DFT results

AM05 predicts that AlAu2MgZn in P3m1 has a density of states within about 0.2 eV of the Fermi level of 0.259 states/eV per atom.
hybrid DFT (HSE06) gives AuNiPdSn in P3m1 (using the InAuNiSn cell parameters) a density of states within about 0.2 eV of the Fermi level of 0.343 states/eV per atom and a mean Fermi velocity of 6.465 10⁵ m/s.
WC gives Au2MgPd3 in P-3m1 a density of states within about 0.2 eV of the Fermi level of 0.234 states/eV per atom.
AM05 gives Ni3InSi2 in P6/mmm a density of states within about 0.2 eV of the Fermi level of 0.295 states/eV per atom.
DFT-PBEsol gives ZrRhAuZn in I-4m2 (remark: doubtful: the average over energy may be far from the value at the Fermi level itself, and can even change the other way) a density of states within about 0.2 eV of the Fermi level of 0.587 states/eV per atom.
rMS-RPBEl gives SmCu2Ge2 in I4/mmm (remark: not the ground state) a density of states within about 0.2 eV of the Fermi level of 1.383 states/eV per atom, a spin polarisation near the Fermi level of 77.77 % and a largest spin moment on one atom of 5.367 μB.
DFT-PBEsol predicts that NiAs-type IrSn in P63/mmc (pressurized to 1.5 GPa) has a density of states within about 0.2 eV of the Fermi level of 0.384 states/eV per atom and a mean Fermi velocity of 7.918 10⁵ m/s.
optPBE-vdW gives N2ScZr in P4/mmm (-1% [110] uniaxial strain) a density of states within about 0.2 eV of the Fermi level of 0.229 states/eV per atom, a mean Fermi velocity of 8.476 10⁵ m/s, an energy relative to the unstrained cell of 1.754 meV/atom and a uniaxial stress, positive in tension of -4.601 GPa.
r2SCAN+rVV10 predicts that CaNi2Si in Pmmn (on the lattice of BaNi2Si) has a density of states within about 0.2 eV of the Fermi level of 0.450 states/eV per atom.
hybrid DFT (HSE06) gives tantalum disilicide in P4/nmm (using the TaGe2 cell parameters) a density of states within about 0.2 eV of the Fermi level of 0.336 states/eV per atom.
SCAN predicts that LiCo2Si in Fm-3m (on the lattice of LiRh2Si) has a density of states within about 0.2 eV of the Fermi level of 0.435 states/eV per atom, a mean Fermi velocity of 5.071 10⁵ m/s and a largest spin moment on one atom of 0.000 μB.
DFT-PBEsol gives gamma''-NbNi3 in I4/mmm (+1% uniaxial strain along [110], other dimensions held) a density of states within about 0.2 eV of the Fermi level of 0.423 states/eV per atom, a mean Fermi velocity of 3.986 10⁵ m/s, an energy relative to the unstrained cell of 1.413 meV/atom and a uniaxial stress, positive in tension of 3.692 GPa.
DFT (LDA) predicts that Ta5Pt in C2/m has a density of states within about 0.2 eV of the Fermi level of 0.677 states/eV per atom.
WC gives AlRu2Sc3 in P4/mmm a density of states within about 0.2 eV of the Fermi level of 0.506 states/eV per atom.
DFT (LDA) predicts that HfNb2 in Cmmm has a density of states within about 0.2 eV of the Fermi level of 1.384 states/eV per atom.
rSCAN gives AgPdSr in P-6m2 a density of states within about 0.2 eV of the Fermi level of 0.305 states/eV per atom and a mean Fermi velocity of 8.737 10⁵ m/s.
TPSS gives Co3Si in Pm-3m a density of states within about 0.2 eV of the Fermi level of 1.368 states/eV per atom, a mean Fermi velocity of 1.686 10⁵ m/s, a spin polarisation near the Fermi level of -70.10 % and a largest spin moment on one atom of 1.062 μB.
HLE17 gives AuTa in Pmma a density of states within about 0.2 eV of the Fermi level of 0.746 states/eV per atom and a mean Fermi velocity of 4.624 10⁵ m/s.
hybrid DFT (HSE06) predicts that CrNNb in P4/nmm has a density of states within about 0.2 eV of the Fermi level of 0.299 states/eV per atom.
DFT-PBEsol predicts that IrNiO6Sr2 in I4/m has a density of states within about 0.2 eV of the Fermi level of 0.406 states/eV per atom, a spin polarisation near the Fermi level of 21.04 % and a largest spin moment on one atom of 1.671 μB.
DFT (r2SCAN) gives GaInLa in P3m1 a density of states within about 0.2 eV of the Fermi level of 0.477 states/eV per atom and a mean Fermi velocity of 4.992 10⁵ m/s.
DFT-PBEsol gives PtV4Zn in P4/mmm a density of states within about 0.2 eV of the Fermi level of 1.026 states/eV per atom, an elastic constant C11 of 376.5 GPa, an elastic constant C12 of 113.0 GPa, an elastic constant C13 of 128.6 GPa, an elastic constant C33 of 305.5 GPa and an elastic constant C44 of 68.04 GPa.
DFT (r2SCAN) predicts that CSi3 in P-3m1 (+3% [11-20] uniaxial strain) has a density of states within about 0.2 eV of the Fermi level of 0.139 states/eV per atom, an energy relative to the unstrained cell of 6.907 meV/atom and a uniaxial stress, positive in tension of 4.953 GPa.
DFT (LDA) gives FeIr7 in Fm-3m (remark: not the ground state; doubtful) a density of states within about 0.2 eV of the Fermi level of 1.254 states/eV per atom.
r2SCAN+rVV10 predicts that Zr3Ga in P63/mmc has a density of states within about 0.2 eV of the Fermi level of 0.835 states/eV per atom.
OFR2 gives Al3BPSb3 in R3m a density of states within about 0.2 eV of the Fermi level of 0.089 states/eV per atom.
HISS+SOC predicts that Fe4GeSi3Y2 in Amm2 ((001)-plane biaxial strain: -2.4%) (remark: doubtful: the cells may be in different spin or electronic states, so their differences needn't come from the stated change) has a density of states within about 0.2 eV of the Fermi level of 0.299 states/eV per atom.
OFR2 gives ZrPd2Au in I4/mmm (at 5 GPa) a density of states within about 0.2 eV of the Fermi level of 0.319 states/eV per atom and a mean Fermi velocity of 5.973 10⁵ m/s.
DFT (r2SCAN) gives Ag2AuHf in I4/mmm a density of states within about 0.2 eV of the Fermi level of 0.499 states/eV per atom, a mean Fermi velocity of 4.890 10⁵ m/s, a shear modulus (Hill average) of 38.35 GPa, a Young's modulus (Hill average) of 105.4 GPa, an elastic constant C11 of 172.3 GPa and an elastic constant C12 of 143.2 GPa.
DFT-PBEsol predicts that AuBiPb in P3m1 (using the AuSnBi cell parameters) has a density of states within about 0.2 eV of the Fermi level of 0.470 states/eV per atom and a mean Fermi velocity of 10.87 10⁵ m/s.
optB86b-vdW gives Cu2HgSe2SnTe2 in Fmm2 a density of states within about 0.2 eV of the Fermi level of 0.108 states/eV per atom.
DFT (LDA) gives BSe in P63/mmc a density of states within about 0.2 eV of the Fermi level of 0.196 states/eV per atom and a mean Fermi velocity of 10.43 10⁵ m/s.